r²SCAN predicts that a 2D sheet of stannic sulfide (under an in-plane biaxial strain of +4.5%) has a minimum optical phonon frequency ω_min at the Γ point (imaginary modes negative) of 183.6 cm⁻¹.